First-principles data

According to r2SCAN+rVV10, a free-standing (110) film of 12 cation layers cut from tetragonal (P42/nmc) Hf0.5Zr0.5O2 (indexed on a 3.6 × 3.6 × 5.2 Å cell, Hf and Zr in alternate planes, bare) (remark: not checked against measurements; it may have no barrier to the lower form; only metastable) has a mean bond length in cation layer 1 (counted from the surface, mean of both faces) of 2.057 Å, a mean bond length in cation layer 2 (counted from the surface, mean of both faces) of 2.119 Å, a mean bond length in cation layer 3 (counted from the surface, mean of both faces) of 2.135 Å, a mean bond length in cation layer 4 (counted from the surface, mean of both faces) of 2.145 Å, a mean bond length in cation layer 5 (counted from the surface, mean of both faces) of 2.157 Å and a mean bond length in cation layer 6 (counted from the surface, mean of both faces) of 2.146 Å.